{"compound": "Al₄PdY₅", "space_group": "P4/mmm", "method": "r2SCAN meta-GGA", "ε_2^inter(3 eV)": 14, "ε_2^inter(5 eV)": 5.4}
{"compound": "Au₁₂Cu₅Sr₂", "space_group": "R-3m", "method": "r2SCAN meta-GGA", "real part of the dielectric function at 633 nm": -10, "imaginary permittivity ε″ at 633 nm": 8.8}
{"compound": "Pd₇AsP₂", "space_group": "I4/mmm", "method": "r2SCAN meta-GGA", "density of states at the Fermi level [per eV per atom]": 0.50}
{"compound": "PaPtKS₃", "space_group": "Cmcm", "method": "r2SCAN+SOC", "bandgap (r2SCAN, SOC included) [eV]": 0.45}
{"compound": "Ni2(SeO3)F2", "space_group": "Pnma", "method": "r2SCAN+U", "EFG V_zz (F) [×10²¹ V/m²]": -7.83, "F quadrupolar asymmetry parameter η_Q": 0.31}
{"compound": "GaMnV₆", "space_group": "Pm-3", "method": "r2SCAN meta-GGA", "net magnetic moment μ [μB/atom]": 0.02}
{"compound": "RaN", "space_group": "C2/m", "method": "r2SCAN+rVV10", "largest sphere-integrated spin magnetic moment [Bohr magnetons]": 0.24}
{"compound": "K₂AtBr₅", "space_group": "P-1", "method": "r2SCAN shifted to the HSE06 gap+SOC", "static index of refraction (electronic only)": 2.17, "clamped-ion dielectric permittivity ε(∞)": 4.69, "birefringence in the long-wavelength limit": 1.047, "refractive-index anisotropy at 589 nm": 3.330, "energy at which direct absorption first reaches 1 per micrometre [eV]": 2.01, "computed energy difference ΔE (absorption onset minus band gap) [eV]": 0.03}
{"compound": "Ti6NbGa5", "space_group": "Immm", "method": "r2SCAN meta-GGA", "remark": "elastically unstable", "crystal density [g/cm3]": 6.36}
{"compound": "Ir₈Y₃Ca", "space_group": "R3m", "method": "r2SCAN meta-GGA", "optical absorption per unit volume of a small spherical particle in water between 400 and 700 nm [μm²/μm³]": 11, "optical absorption per unit volume of a small spherical particle in water between 700 and 1350 nm [μm²/μm³]": 2.7}
{"compound": "high-pressure V₂O₉P₂", "method": "r2SCAN+U", "electron mass parallel to the c-axis [mₑ]": 1.0}
{"compound": "Ni₂₁V₂B₆", "space_group": "Fm-3m", "method": "r2SCAN meta-GGA", "vanadium site moment [Bohr magnetons]": 0.20}
{"compound": "Ga₃Ir₅", "space_group": "Cmmm", "method": "r2SCAN meta-GGA", "electronic density of states N(E_F) with SO coupling [per eV per atom]": 0.67}
{"compound": "Tm₅Sb₃", "space_group": "P6₃/mcm", "method": "r2SCAN+rVV10", "remark": "4f moments left out", "logarithmic volume derivative of the magnetic moment": 2.53, "bulk modulus under hydrostatic loading [GPa]": 77.5}
{"compound": "Bi₃Sn₂In₂", "space_group": "Cmmm", "method": "r2SCAN+rVV10", "nearest-neighbour bond length d(Sn–Bi) [Å]": 3.14, "Bi–Bi nearest-neighbor distance [Å]": 3.17, "nearest-neighbour bond length d(In–Sn) [Å]": 3.25}
{"compound": "CoAsTe", "space_group": "Pbca", "method": "r2SCAN meta-GGA", "CBM effective mass [mₑ]": 1.10}